Calculated properties

Q: What does rSCAN give for InTe (space group Fm-3m) (+2.4% biaxial strain in the (111) plane, other dimensions held)?
A: The DOS within ~0.2 eV of E_F is 0.518 states/eV per atom, the average electron speed at the Fermi level is 8.837 10⁵ m/s, the strain energy per atom is 10.25 meV/atom and the direction-averaged in-plane stress σ_ip (positive for tension) is 2.140 GPa.

Task: estimate the PBEsol+SOC result for Co5Pd (space group P-3m1) (under an applied pressure of 15 GPa).
Answer: DOS within ~0.2 eV of E_F 1.072 states/eV per atom, maximum site-projected spin moment 1.691 μB and largest magnitude of the atomic orbital moment μ_L 0.080 μB

Q: What does LDA give for NiWTe (space group P3m1)?
A: The DOS within ~0.2 eV of E_F is 0.927 states/eV per atom and the average electron speed at the Fermi level is 2.811 10⁵ m/s.

Q: What does r2SCAN give for GaSnSb (space group P-3m1) (-3% [1-100] uniaxial strain)?
A: The DOS within ~0.2 eV of E_F is 0.026 states/eV per atom, the strain energy per atom is 6.345 meV/atom and the longitudinal stress in uniaxial tension (+) or compression (−) is -2.122 GPa.

Q: What does BLYP give for HfTaIn4 (space group P4/mmm)?
A: The DOS within ~0.2 eV of E_F is 0.526 states/eV per atom.

Task: estimate the SOGGA result for TiCuRhGa (space group I-4m2) (using the TiIrRhGa cell parameters).
Answer: DOS within ~0.2 eV of E_F 0.981 states/eV per atom and average electron speed at the Fermi level 1.701 10⁵ m/s

Q: What does PBEsol+SOC give for NbCo4Ag (space group F-43m)?
A: The DOS within ~0.2 eV of E_F is 1.412 states/eV per atom, the maximum site-projected spin moment is 0.869 μB and the largest magnitude of the atomic orbital moment μ_L is 0.060 μB.

Task: estimate the TM result for BaAg2Sn2 (space group I4/mmm) (remark: doubtful: the cell isn't fully relaxed).
Answer: DOS within ~0.2 eV of E_F 0.364 states/eV per atom